Q: What does RPBE give for LiRbS (P4/nmm)?
A: The formation energy is -1.25 eV/atom.

Task: estimate the DFT (PBE) result for InGaAlN3 (Cm) (-1.2% uniaxial strain along [100]).
Answer: volume 12.6 Å³/atom

Q: What does PET-MAD-S 1.6 (machine-learned potential) give for NbTaTe8 (P422)?
A: The elastic constant C44 is 11.28 GPa.

Task: estimate the DFT-LDA result for AlGaInO6Sc (R3) (-0.5% strain applied along the [0001] axis) (remark: doubtful).
Answer: hole mass (harmonic mean over directions) 1.935 m_e